1. tetragonal Ba5Te4I4Cl2 in P4/n: r²SCAN+rVV10 mean atomic volume 37.8 Å^3/atom
2. Tl2SnTe5 in I4/mcm: r²SCAN+rVV10 ΔH_f -0.24 eV/atom
3. monoclinic NaBe2(BO3)F2 in Cc: r²SCAN+rVV10 ΔH_f -2.98 eV/atom
4. orthorhombic FrUTaO6 in Pnma: r²SCAN mean atomic volume 17.6 Å^3/atom
5. trigonal Ca2BeSi3 in P3m1: r²SCAN volumetric mass density 2.41 g/cm3, E_hull (compound itself excluded from the hull) 74 meV atom⁻¹, cohesive energy (E_coh) 4.06 eV/atom, density of states at the Fermi level 0.23 per eV per atom
6. CsCl-type PdBe: GGA-PBEsol smallest principal value of the phonon-limited resistivity tensor at 300 K 9.57 micro-ohm cm, maximum-to-minimum directional resistivity ratio 1.00, electron-phonon resistivity at 77 K in the Ziman approximation 1.18 micro-ohm cm, phonon-limited (1/ρ)(dρ/dT) at T = 300 K 0.41 % per K, Drude scattering time τ at 300 K 10.1 fs, plasma frequency (PBEsol) 7.11 eV
7. monoclinic RbB5C in Pm, gap: G0W0, wavelength: 1550, thickness: 500: r²SCAN with independent particles and G0W0's gap, where absorption reaches 1 per μm (remark: 1.08 eV above the gap) photon energy at which the absorption coefficient reaches 1 μm⁻¹ 3.28 eV
8. tetragonal NaSbS2 in P4_122: a calculation of effective masses (r²SCAN on HSE06's structure, without spin-orbit coupling) m_h* along the lightest direction 0.70 m_e, effective hole mass m_h* along the direction of largest mass 1.06 m_e, energy separation between the highest and second-highest valence bands at the VBM k-point 0.01 eV, smallest vertical gap to the next band up among states near the conduction band edge 0.48 eV, minimum splitting between the top two valence bands near the VBM 0.00 eV, average effective mass of the heavier carrier (r2SCAN) 0.79 m_e
9. tetragonal LiBF4 in I-4: r²SCAN magnetic moment 0.00 μB/atom
10. monoclinic K2LiVO4 in C2/m: HSE calculated lowest direct bandgap 5.70 eV
11. trigonal ThCu2P2 in P-3m1: scattering in proportion to the density of states in r²SCAN with spin-orbit coupling undoped Seebeck coefficient at 600 K (scattering rate proportional to the DOS) -38 uV/K, n-type Seebeck coefficient S (n = 10²¹ cm⁻³, T = 600 K, τ⁻¹ ∝ DOS) -18 uV/K, Seebeck coefficient at 600 K and a hole concentration of 10²¹ cm⁻³ with a scattering rate proportional to the density of states -8 uV/K
12. tetragonal BaHgPF in P4/nmm: r²SCAN ΔH_f -1.85 eV/atom